DFT results

With optB88-vdW, we obtain for La6Pd9Au3Si2Sb10 in P2, No. 3 (distant dopant pair) (remark: doubtful: it includes the strain energy of another functional's geometry) a pair interaction energy E_int (negative values indicate attraction) of -0.234 eV.
Calculations on Se incorporated on the As sublattice in InB2P2As in P3m1, No. 156 (1 out of 4) with optB88-vdW (remark: doubtful: it includes the strain energy of another functional's geometry) yield a substitution energy E_sub of 1.05 eV.
Calculations on Pt substituting for Nb (12-fold site) in Nb5Se4 in I4/m (20% Pt) with MS0 yield a D(E) averaged from about 0.4 eV below to about 0.4 eV above EF of 0.526 states/eV per atom.
Calculations on Ag incorporated on the Au sublattice (5-fold site) in Sr2Au3Sn4Ge in C222, No. 21 (1 out of 9) with PBEsol yield a substitution energy E_sub of 0.57 eV.
With r2SCAN, we obtain for Po substituting for Te in VTeSe4 in C2/m (1 in 6) a D(E) averaged from about 0.4 eV below to about 0.4 eV above EF of 0.321 states/eV per atom, a spin polarization around the Fermi energy of 53.23 %, a total spin magnetic moment of the cell of 6.686 μB and a highest spin magnetic moment among all atomic sites of 1.595 μB.
With PBEsol, we obtain for Si substituting for Sb (6-fold site) in a sheet of Bi2Sb2S3Se3 (1 in 12) a calculated maximum bandgap in the neighbourhood of the Fermi energy of 0.863 eV and a calculated energy gap between occupied and unoccupied states of 0.000 eV.
With PBEsol+SOC, we obtain for Fe2IrAl3 in P4/mmm a magnetization M of 0.20 μ_B/atom.
Measurements on bulk Ag2Se (β, orthorhombic, P212121) find a band gap of 0.15 eV (bulk). Calculations on the Ag2Se(010) surface in Pnma, No. 62 (4.8 Å slab) with r2SCAN yield a calculated minimum vertical band gap of 2.272 eV.
Calculations on Lu substituting for W in 2H-WSe2 in P63/mmc (1 in 8) with r2SCAN+D3(BJ) (remark: doubtful: the moment doesn't fit the electron count, so bands are partly filled on this k-mesh) yield a total spin magnetic moment of the cell of 2.805 μB and a highest spin magnetic moment among all atomic sites of 0.511 μB.
With HSE06, we obtain for LiCrSe2 in P-3m1, No. 164 a calculated electronic band gap of 1.42 eV.
Calculations on a neutral Ga-on-In antisite (next to 4 P) in In3GaP2Sb2 in R3m (32-atom cell) with r2SCAN yield a mean outward displacement of first-shell atoms from the defect site of -0.125 angstrom and a displacement d_max of the most displaced host atom of 0.138 angstrom.
Calculations on the BaAg3Sn(100) surface in I4mm, No. 107 (7.4 Å slab) with r2SCAN yield a work function φ of 3.58 eV.